Simulation summary

1. V_O + H near the interface of o-Hf₀.₅Zr₀.₅O₂(100) on amorphous Al₂O₃, 0.0 Å into the a-Al₂O₃ from interface 1: DFT (r2SCAN) (remark: one site in one model; the passivant doesn't stay bonded at the defect; its depth differs with its charge; the same calculation in HSE06 missed its lab check) transition level above valence band of orthorhombic Hf0.5Zr0.5O2 (+3/+1) 2.46 eV
2. amorphous In-Ga-Zn oxide (In:Ga:Zn = 5:1:6), In atom (bonded to 6 O; 2.83 Å from the defect) at interstitial H (charge -1; as a hydroxyl; nearest metals Zn at 2.6 Å, In at 2.7 Å, Ga at 2.8 Å, Zn at 2.8 Å and In at 2.8 Å): LAK on r2SCAN geometries (remark: such values missed their lab check, which had only other elements; a learned potential made the glass; it may ionize in a larger cell; metals trap two of the electrons, and in HSE06 such forms are almost never as stable as charge +1) quadrupole coupling C_Q of ¹¹⁵In 203 MHz
3. (001)-oriented monoclinic HfO₂ between (001)-oriented Ti₃AlC electrodes, Ti atom (bonded to 2 C at 2.02 Å, 1 O at 2.05 Å and 2 Al at 2.83 to 2.91 Å; bonded to the added O; 2.2 Å into the electrode from the electrode's other outer plane) at interstitial O (4.1 Å into the electrode from the electrode's outer plane) in a stack: LAK ΔSCF on r2SCAN geometries (remark: atoms' shifts narrowly missed their lab check; one small model of the interface; the stack's own moments are left out) core-level Ti 2p3/2 binding energy (from the Fermi level, calibrated to one measured line) 454.23 eV, core-level Ti 2p binding-energy shift (relative to the mean line inside the electrode without the defect) 0.12 eV
4. low-cristobalite SiO₂(101) carrying 4.9 single (Q³) SiOH groups per 100 Å², reaction La-O-H* + SiH(NMe2)3 → La-O-SiH(NMe2)2* + HNMe2 (next cycle's ligand exchange; following O-H* + LaCp3 → O-La(C5H5)2* + CpH and then O-La(C5H5)2* + H2O → O-La(C5H5)(OH)* + CpH and then O-La(C5H5)(OH)* + H2O → O-La(OH)2* + CpH; the grafted La is bonded to two O and two OH of the surface), 1.63 nm² surface cell: r2SCAN+rVV10 (remark: the reference surface relaxed to a lower form; the starting fragment isn't quite the equation's) zero-point correction to the activation barrier (from the adsorbed state) 0.00 eV, zero-point correction to the transition-state energy (relative to the separated reactants) 0.06 eV, zero-point correction to the adsorption energy before reaction 0.07 eV, zero-point correction to the reaction energy (from the separated reactants to the separated products) 0.02 eV